Computed values

Sc2NiAl (P4/mmm, no. 123), (110) surface, film thickness 4.5 Å by PBEsol => work function 3.55 eV